According to r²SCAN+U shifted to the HSE06 gap, CsCoHP3O10 (space group C2) has a n (λ = 589 nm, E nearly ⊥ ab) of 1.62, a b-axis refractive index at 589 nm of 1.71 and a refractive index at 589 nm in a direction 8° from the a axis of 1.75.
According to r²SCAN+rVV10 shifted to the HSE06 gap, C10H15Cl2N3Zn (space group No. 2) has an index of refraction at 589 nm for light polarized 34° from the c-axis of 1.61, a refractive index at 589 nm in a direction 16° from the a axis of 1.77 and an index of refraction at 589 nm for light polarized 56° from the c-axis of 1.88.
At the r²SCAN+rVV10 shifted to the HSE06 gap level, LaGaI4 (space group No. 12) shows an index of refraction at 589 nm approximately perpendicular to the bc-plane of 2.27, a b-axis refractive index at 589 nm of 2.39 and an index of refraction at 589 nm for light polarized 4° from the c-axis of 2.50.
According to r²SCAN+rVV10 shifted to the HSE06 gap, BiPoCl (space group No. 156) has an ordinary-ray index of refraction at a wavelength of 589 nm of 4.32 and a refractive index at 589 nm for light polarized along c of 3.54.
According to r²SCAN+rVV10 shifted to the HSE06 gap, NaTlIBr (space group No. 160) has an ordinary-ray index of refraction at a wavelength of 589 nm of 2.14 and a refractive index at 589 nm for light polarized along c of 2.26.
According to r²SCAN shifted to the HSE06 gap, TlYHgF6 (space group No. 149) has an ordinary-ray index of refraction at a wavelength of 589 nm of 1.63 and a refractive index at 589 nm for light polarized along c of 1.60.
According to r²SCAN+rVV10 shifted to the HSE06 gap, C28H18Cl6 (space group No. 2) has an index of refraction at 589 nm for light polarized 33° from the c-axis of 1.75, a refractive index at 589 nm in a direction 18° from the a axis of 1.86 and a refractive index at 589 nm in a direction 50° from the b axis of 1.96.
At the r²SCAN+rVV10 shifted to the HSE06 gap level, MgHg2Cl6 (space group No. 2) shows a refractive index at 589 nm in a direction 29° from the b axis of 1.88, an index of refraction at 589 nm for light polarized 41° from the c-axis of 1.90 and a refractive index at 589 nm in a direction 48° from the a axis of 2.08.
According to r²SCAN+rVV10 shifted to the HSE06 gap, Ca2IBr3 (space group No. 164) has an ordinary-ray index of refraction at a wavelength of 589 nm of 1.85 and a refractive index at 589 nm for light polarized along c of 1.82.
At the r²SCAN shifted to the HSE06 gap level, delafossite silver gallium oxide (space group No. 166) shows an ordinary-ray index of refraction at a wavelength of 589 nm of 2.35 and a refractive index at 589 nm for light polarized along c of 2.23.
At the r²SCAN shifted to the HSE06 gap level, 10H-SiC (space group P3m1) shows an ordinary-ray index of refraction at a wavelength of 589 nm of 2.55 and a refractive index at 589 nm for light polarized along c of 2.60. Experiment gives SiC (phase not stated) a refractive index of 2.654 (single crystal, at 589 nm, in the basal plane, 298 K) and a refractive index of 2.691 (at 589 nm, along c).
According to r²SCAN+rVV10 shifted to the HSE06 gap, NaHgBrF2 (space group P21/m) has a b-axis refractive index at 589 nm of 1.73, an index of refraction at 589 nm for light polarized 42° from the c-axis of 1.76 and a refractive index at 589 nm in a direction 27° from the a axis of 1.99.
At the r²SCAN shifted to the HSE06 gap level, RaCuSF (space group No. 129) shows an ordinary-ray index of refraction at a wavelength of 589 nm of 2.40 and a refractive index at 589 nm for light polarized along c of 2.21.
At the r²SCAN+rVV10 shifted to the HSE06 gap level, C4H10Cl4MoO2 (space group No. 9) shows a b-axis refractive index at 589 nm of 1.71, a refractive index at 589 nm in a direction 27° from the a axis of 1.75 and an index of refraction at 589 nm for light polarized 26° from the c-axis of 1.76.
According to r²SCAN+rVV10 shifted to the HSE06 gap, Sr3AsN (space group No. 62) has a RI at 589 nm (along a) of 2.93, a b-axis refractive index at 589 nm of 2.92 and a refractive index at 589 nm for light polarized along c of 2.87.
According to r²SCAN+rVV10 shifted to the HSE06 gap, Na2HfGeTe4 (space group No. 10) has a refractive index at 589 nm in a direction 41° from the a axis of 4.50, an index of refraction at 589 nm for light polarized 24° from the c-axis of 4.43 and a b-axis refractive index at 589 nm of 4.19.
At the r²SCAN+U shifted to the HSE06 gap level, Rb2NaNiF6 (space group No. 139) shows an ordinary-ray index of refraction at a wavelength of 589 nm of 1.53 and a refractive index at 589 nm for light polarized along c of 1.59.
According to r²SCAN+U+rVV10 shifted to the HSE06 gap, chromium(II) iodide (CrI2) (space group No. 36) has a RI at 589 nm (along a) of 2.38, a b-axis refractive index at 589 nm of 2.24 and a refractive index at 589 nm for light polarized along c of 2.25.
According to r²SCAN shifted to the HSE06 gap, Na3Cr2TiS6 (space group No. 12) has a refractive index along c* at a wavelength of 589 nm of 2.39, a RI at 589 nm (along a) of 2.87 and a b-axis refractive index at 589 nm of 2.92.
At the r²SCAN+rVV10 shifted to the HSE06 gap level, Rb2SnIBr5 (space group No. 107) shows an ordinary-ray index of refraction at a wavelength of 589 nm of 2.00 and a refractive index at 589 nm for light polarized along c of 2.23.
According to r²SCAN+rVV10 shifted to the HSE06 gap, BaLaCuTeSeS (space group Pnma) has a RI at 589 nm (along a) of 3.14, a b-axis refractive index at 589 nm of 3.08 and a refractive index at 589 nm for light polarized along c of 3.20.
At the r²SCAN+U+rVV10 shifted to the HSE06 gap level, NH4V(HPO3)2 (space group Cmc21) shows a RI at 589 nm (along a) of 1.73, a b-axis refractive index at 589 nm of 1.68 and a refractive index at 589 nm for light polarized along c of 1.64.
According to r²SCAN shifted to the HSE06 gap, YAgS2 (space group P3m1) has an ordinary-ray index of refraction at a wavelength of 589 nm of 2.60 and a refractive index at 589 nm for light polarized along c of 2.62.
According to r²SCAN+rVV10 shifted to the HSE06 gap, C12H12CoN10O2 (space group No. 14) has an index of refraction at 589 nm for light polarized 32° from the c-axis of 1.49, a b-axis refractive index at 589 nm of 1.89 and a refractive index at 589 nm in a direction 23° from the a axis of 1.95.
At the r²SCAN+rVV10 shifted to the HSE06 gap level, PrBr2 (space group No. 160) shows an ordinary-ray index of refraction at a wavelength of 589 nm of 2.91 and a refractive index at 589 nm for light polarized along c of 2.14.
According to r²SCAN+rVV10 shifted to the HSE06 gap, C2H5Li2NO6S (space group No. 33) has a RI at 589 nm (along a) of 1.55, a b-axis refractive index at 589 nm of 1.57 and a refractive index at 589 nm for light polarized along c of 1.63.
At the r²SCAN shifted to the HSE06 gap level, RbPaO2S (space group No. 99) shows an ordinary-ray index of refraction at a wavelength of 589 nm of 2.12 and a refractive index at 589 nm for light polarized along c of 2.47.
According to r²SCAN+rVV10 shifted to the HSE06 gap, CHCuN7 (space group No. 19) has a RI at 589 nm (along a) of 1.94, a b-axis refractive index at 589 nm of 2.21 and a refractive index at 589 nm for light polarized along c of 1.71.
At the r²SCAN+rVV10 shifted to the HSE06 gap level, C14H18CuIN4S2 (space group No. 15) shows a n (λ = 589 nm, E nearly ⊥ ab) of 1.88, a b-axis refractive index at 589 nm of 1.89 and a refractive index at 589 nm in a direction 9° from the a axis of 2.02.
At the r²SCAN shifted to the HSE06 gap level, Pb2HfO6 (space group No. 136) shows an ordinary-ray index of refraction at a wavelength of 589 nm of 2.33 and a refractive index at 589 nm for light polarized along c of 2.41.
At the r²SCAN shifted to the HSE06 gap level, NaAuC2 (space group No. 123) shows an ordinary-ray index of refraction at a wavelength of 589 nm of 2.05 and a refractive index at 589 nm for light polarized along c of 2.90.
At the r²SCAN+rVV10 shifted to the HSE06 gap level, K3Np2PuSe6 (space group No. 12) shows a b-axis refractive index at 589 nm of 2.31, a n (λ = 589 nm, E nearly ⊥ ab) of 2.29 and a refractive index at 589 nm in a direction 4° from the a axis of 2.92.